Simulation summary

crystal; symmetry; case; method; result
PbH3BrClF; Pnma; pressurized to 4 GPa; SOGGA11; mean electron mass 1.67 electron masses
Sn4PbCdSe6; C2/m; -; MACE-MPA-0 (machine-learned potential); lowest optical phonon at the zone centre (negative if imaginary) 35.61 cm⁻¹